Calculated properties

Task: estimate the RPBE ΔSCF on r2SCAN+rVV10 geometries result for a surface W atom (bonded to 10 W, and to S of the adsorbate; 0.1 Å above the adsorbate-free surface's top heavy atom; one of 2 alike) beside intact adsorbed MeSH on clean W(110) surface (adsorption density 0.88 nm⁻²) (remark: its lab check passed, but had no case like this; at best metastable, as a reacted form is lower).
Answer: core-level W 4f7/2 binding energy (from the Fermi level, calibrated to one measured line) 31.21 eV and core-level W 4f7/2 binding-energy shift (relative to the substrate's own line) -0.19 eV